Simulation summary

zinc-blende MgTe(210), top layer half a plane of Mg, then Te, from the bulk band edges by r²SCAN+rVV10 → VBM depth below vacuum 6.36 eV